Computed values

We ran DFT-r2SCAN on the barium fluoride Ba2F5 (Ibam, No. 72) (remark: without LO-TO splitting) and found that its highest phonon wavenumber at q = 0 (without LO–TO splitting) is 280 1/cm.

When MoSnS2Te2 (C2) is calculated with DFT-PBEsol (remark: doubtful: it relaxed to a cell whose proportions differ from the given one's by over 8%; without LO-TO splitting), the highest phonon wavenumber at q = 0 (without LO–TO splitting) is 464 1/cm.